Q: What does r2SCAN meta-GGA give for a (10-10)-oriented MnZr6Ge2 surface (P-62m, No. 189) (outermost layer Zr, subsurface Ge)?
A: The work function is 3.5 eV.

Q: What does HSE06 hybrid DFT give for substitutional F on the O site in Mo4BiCs5O16 (C2/c, No. 15) (site (0.2, 0.44, 0.49), multiplicity 8, Wyckoff letter f)?
A: The transition level above valence band (+1/0) is 3.46 eV, the transition level below conduction band (+1/0) is 1.41 eV, the transition level above valence band (0/-1) is 4.46 eV and the transition level below conduction band (0/-1) is 0.41 eV.

Q: What does r2SCAN with HSE06 band edges give for interstitial H in Ga8As7P (F-43m) (in the growth that favours it most)?
A: The formation energy with Fermi level at valence band top (charge +1) is 1.24 eV, the formation energy with Fermi level at valence band top (charge 0) is 2.44 eV and the formation energy with Fermi level at valence band top (charge -1) is 3.06 eV.

Task: estimate the r2SCAN meta-GGA result for a (120)-oriented VRbO3 surface (Pbcm, No. 57) (outermost layer 2 O, subsurface O, from the bulk band edges).
Answer: ionization energy 7.5 eV